formula & symmetry & system & theory & remark & electron band mass [m_0] \\
\hline
titanium orthosilicate & I41md, no. 109 & +1.5% equibiaxial strain in (100) & PBE & - & 2.10 \\
In5AlP6 & Cm & +3% uniaxial strain along [001] & RPBE & - & 0.08 \\
NaMgAlS3 & C2/c & - & r²SCAN & doubtful & 0.29 \\
HfSn3O8 & C222, no. 21 & -2.25% equibiaxial strain in (001) & r²SCAN & - & 0.34 \\
ScGaP2O8 & P-4 & +1% biaxial strain in the (001) plane & PBE & - & 0.70 \\
tantalum dioxybromide & P4/mmm, no. 123 & - & PBEsol & doubtful & 0.36 \\
Rb2Au2I5Cl & Cm, no. 8 & -2% equibiaxial strain in (100) & PBEsol & doubtful: the gap is so narrow that the bands may be inverted & 0.10 \\
KBiHf2O6 & Amm2, no. 38 & - & RPBE & doubtful & 1.18 \\